DFT results

a shorted parallel-plate capacitor made of (0001)-oriented WZ Zn$_{0.67}$Mg$_{0.33}$O and (111)-oriented, tantalum-terminated TaC electrodes (8 cation planes, ordered alloy with zigzag chains of the minority cation, rock-salt TaC strained to the film, single domain, planes counted from the interface the polarization points away from) was studied in r2SCAN+rVV10 (remark: not checked against measurements; an interface reacted), where its out-of-plane polar displacement of cations relative to anions in cation layer 7 equals 0.59 Å and its out-of-plane polar displacement of cations relative to anions in cation layer 8 equals 0.66 Å.

the W(110)/w-Al$_{0.67}$Sc$_{0.33}$N(0001)/W(110) capacitor in short circuit (8 cation planes thick, ordered alloy with zigzag chains of the rarer cation, bcc W strained to fit the film, abrupt single-domain model, with 1 N added for each outermost cation at its top interface, polarized toward the top interface, planes counted from the interface that the polarization points away from) was studied in r2SCAN+rVV10 (remark: not checked against measurements), where its out-of-plane polar displacement of cations relative to anions in cation layer 7 equals 0.53 Å and its out-of-plane polar displacement of cations relative to anions in cation layer 8 equals 0.55 Å.

Within r2SCAN+rVV10, a shorted capacitor of wurtzite Al0.67Sc0.33N (0001) on Mo(110) and under Ru(0001) (8 cation planes thick, ordered alloy with zigzag chains of the rarer cation, bcc Mo and hcp Ru strained to fit the film, abrupt single-domain model, polarized away from the top interface, planes counted from the interface that the polarization points away from) (remark: not checked against measurements) is found to have an out-of-plane polar displacement of cations relative to anions in cation layer 7 of 0.50 Å and an out-of-plane polar displacement of cations relative to anions in cation layer 8 of 0.53 Å.

the Mo(110)/w-Al$_{0.67}$Sc$_{0.33}$N(0001)/Mo(110) capacitor in short circuit (8 cation planes thick, ordered alloy with zigzag chains of the rarer cation, bcc Mo strained to fit the film, abrupt single-domain model, with Nb in place of the metal of the electrode's first plane at its top interface, polarized away from the top interface, planes counted from the interface that the polarization points away from) was studied in r2SCAN+rVV10 (remark: not checked against measurements), where its out-of-plane polar displacement of cations relative to anions in cation layer 7 equals 0.53 Å and its out-of-plane polar displacement of cations relative to anions in cation layer 8 equals 0.56 Å.

Within r2SCAN+rVV10, a shorted capacitor of wurtzite Ga0.67Sc0.33N (0001) between W-ended WN(0001) electrodes (8 cation planes thick, ordered alloy with zigzag chains of the rarer cation, NiAs-type WN strained to fit the film, single domain, planes counted from the interface that the polarization points away from) (remark: not checked against measurements; an interface reacted) is found to have an out-of-plane polar displacement of cations relative to anions in cation layer 7 of 0.63 Å and an out-of-plane polar displacement of cations relative to anions in cation layer 8 of -1.42 Å.